DFT results

Y₂Cr₂S₅ [P2₁/m, monoclinic] by r²SCAN+rVV10 -> max. atomic moment 3.36 Bohr magnetons, net magnetization 0.00 T, E(lowest non-FM order) − E(FM) -28 meV per magnetic atom
Mo3Cr [Pm-3n] by DFT-r2SCAN -> atomic volume 14.9 A^3/atom